Simulation summary

TASK run on V_N–H complex near the Si3N4/polar Al0.25Ga0.75N interface, 1.4 Å into the Al0.25Ga0.75N from interface 1, the metal face, (0001), of Al0.25Ga0.75N against Si3N4 (remark: one site in one model; one charge is only metastable; the passivant doesn't stay bonded at the defect; its depth differs with its charge; the same calculation in HSE06 missed its lab check) finished: +4/+2 trap level above the Al0.25Ga0.75N valence band edge = -0.21 eV